With DFT (r2SCAN), we obtain for a (001)-oriented As₃BrO₆Pb₂ surface in #11 (terminated by Br over As, from the bulk band edges) an E_vac − E_CBM of 2.70 eV. Calculations on a (130)-oriented As₂Ba₂Mg surface in #36 (terminated by Ba over Mg, from the bulk band edges) with r2SCAN+rVV10 yield an E_vac − E_CBM of 1.90 eV. With hybrid DFT (HSE06), we obtain for a (001)-oriented α-O₄TeV surface (terminated by O over OTe, from the bulk band edges) an E_vac − E_CBM of 3.89 eV. Calculations on a (100)-oriented Nb₂NiO₆ surface in #60 (terminated by a half layer of Ni over O, from the bulk band edges) with r2SCAN+U yield an E_vac − E_CBM of 2.79 eV. With DFT (r2SCAN), we obtain for a (010)-oriented α-Cu₃O₈V₂ surface (terminated by a half layer of Cu over O, from the bulk band edges) an E_vac − E_CBM of 5.79 eV. Calculations on a (001)-oriented Ca₃IrO₆ surface in #14 (terminated by O over 2 Ca, from the bulk band edges) with DFT (r2SCAN) yield an E_vac − E_CBM of 3.89 eV. Calculations on a (010)-oriented CdCu₂S₃SeSn surface in #8 (terminated by a half layer of CuS over CdSnSeS, from the bulk band edges) with hybrid DFT (HSE06) yield an E_vac − E_CBM of 5.20 eV. With hybrid DFT (HSE06), we obtain for a (001)-oriented CrF₂O₂ surface in #14 (terminated by F over O, from the bulk band edges) an E_vac − E_CBM of 6.03 eV. With hybrid DFT (HSE06), we obtain for a (112̄0)-oriented F₆Na₂Ti surface in #150 (terminated by Na over Na₂F₄, from the bulk band edges) an E_vac − E_CBM of 2.44 eV. Calculations on a (101)-oriented scheelite-type HfO₄Si surface (terminated by HfO over O, from the bulk band edges) with DFT (r2SCAN) yield an E_vac − E_CBM of 1.17 eV. With DFT (r2SCAN), we obtain for a (001)-oriented BiCaO₃ surface in #14 (terminated by CaO over CaO, from the bulk band edges) an E_vac − E_CBM of 3.05 eV. Calculations on the (010) surface of LaI3 in Cmcm (ending in I over 2 I, from the bulk band edges) with r2SCAN+rVV10 yield an E_vac − E_CBM of 4.01 eV. With hybrid DFT (HSE06), we obtain for a (001)-oriented O₈SnTi₃ surface in #3 (terminated by O over O and 2 Ti, from the bulk band edges) an E_vac − E_CBM of 4.09 eV. Calculations on a (101)-oriented stannite-type Cu₂S₄SnZn surface (terminated by a half layer of Zn over S, from the bulk band edges) with DFT (r2SCAN) yield an E_vac − E_CBM of 4.75 eV. With r2SCAN+U, we obtain for a (110)-oriented As₂BaO₈V surface in #14 (terminated by Ba over O, from the bulk band edges) an E_vac − E_CBM of 3.26 eV. Calculations on a (001)-oriented F₂O₆S₂Sn surface in #14 (terminated by O over F, from the bulk band edges) with r2SCAN+rVV10 yield an E_vac − E_CBM of 3.29 eV. With hybrid DFT (HSE06), we obtain for the (013) surface plane of kukharenkoite-(La) (Ba₂C₃FLaO₉) (terminated by F over 4 O, from the bulk band edges) an E_vac − E_CBM of 0.57 eV. With DFT (r2SCAN), we obtain for a (001)-oriented GaO₄Ta surface in #12 (terminated by O over O and GaO, from the bulk band edges) an E_vac − E_CBM of 3.04 eV. With hybrid DFT (HSE06), we obtain for the (001) surface of LaP7 in P21/c (ending in P over P, P and P, from the bulk band edges) an E_vac − E_CBM of 4.47 eV. Calculations on a (001)-oriented Ca₄N₄Si surface in #14 (terminated by Ca over N, from the bulk band edges) with DFT (r2SCAN) yield an E_vac − E_CBM of 0.14 eV. Calculations on a (011̄)-oriented K₂CdCr₂O₈·2H₂O surface in #2 (terminated by KH over O, from the bulk band edges) with DFT (r2SCAN) yield an E_vac − E_CBM of 3.03 eV. With r2SCAN+rVV10, we obtain for a (201̄)-oriented As₃Ge₂Si surface in #12 (terminated by As over As and As, from the bulk band edges) an E_vac − E_CBM of 4.12 eV. Calculations on a (011)-oriented Ba₃S₅Si surface in #62 (terminated by S over Ba, from the bulk band edges) with r2SCAN+rVV10 yield an E_vac − E_CBM of 1.08 eV. With hybrid DFT (HSE06), we obtain for a (112)-oriented BiFSe₂Sr surface in #129 (terminated by Se (out of SrSe) over Bi, a half layer of F, Se, Sr (out of SrSe) and SrSe, from the bulk band edges) an E_vac − E_CBM of 4.33 eV.